Calculated properties

1. orthorhombic Ba4Y2Fe2O11 (barium yttrium iron oxide) [Pmc21]: r2SCAN+U enthalpy of formation -2.82 eV atom⁻¹
2. AlO3Sc perovskite [Pnma]: G0W0 from r2SCAN calculated lowest direct G₀W₀ quasiparticle gap including SOC 7.85 eV, calculated ΔEg (direct minus fundamental, SOC-corrected G0W0) 0.15 eV